Computed values

Task: estimate the harmonic transition-state theory on r2SCAN+rVV10//rev-vdW-DF2 result for the reaction Ru(C2H5)Cp(CO)2* → Ru(cyclo[CCHCHCHCH])(C2H5)(CO)2* + H* on Ru(10-15) precovered with 8.9 NH per nm² (1.69 nm² cell) (remark: the same calculation in rev-vdW-DF2 missed its lab check on clean surfaces' barriers; may be too fast, as any rise to the separated fragments isn't counted).
Answer: lg(k_fwd/s⁻¹) at 200 °C 3.7, lg(k_fwd/s⁻¹) at 300 °C 5.4, lg(k_fwd/s⁻¹) at 400 °C 6.7 and log10 of the probability of reaction per impinging gas molecule at 300 °C, provided the layer does not block it 0.0